r2SCAN predicts that ClHSc (R$\bar{3}$m, #166) (structure optimized with r2SCAN) (remark: without dispersion, so weakly bound layers or chains may lie too far apart) has a ρ₀λ product along a (constant mean free path approximation) of 49.5 ×10⁻¹⁶ Ω m², a ρ₀λ product along c (constant mean free path approximation) of 9570 ×10⁻¹⁶ Ω m² and a ρ·λ (constant-MFP model, with ρ taken as 3/Tr σ) of 74.1 ×10⁻¹⁶ Ω m².